Calculated properties

| Crystal | Space group | System | Functional | Vertical distance above the unrelaxed terrace plane [Å] | Nearest Ag–Ir separation [Å] |
|---|---|---|---|---|---|
| Ir | Fm-3m | solute Ag on the (111) surface, unreconstructed, with the B step (close-packed, with a triangular microfacet), on the vicinal (332) surface with terraces 12.5 Å wide, one Ag per 8.1 Å of step, with Ag as an adatom on the terrace, in an hcp hollow | DFT-PBEsol | 2.13 | 2.71 |